Simulation summary

With a dielectric-dependent hybrid + SOC, we obtain for the PbZrO₃/Sr₀.₅Ca₀.₅ZrO₃ heterojunction (substrate: PbZrO₃(001)) a hole barrier from PbZrO₃ into Sr₀.₅Ca₀.₅ZrO₃ of 1.239 eV, a theoretical Eg(PbZrO₃) of 3.495 eV and a theoretical Eg(Sr₀.₅Ca₀.₅ZrO₃) of 5.932 eV.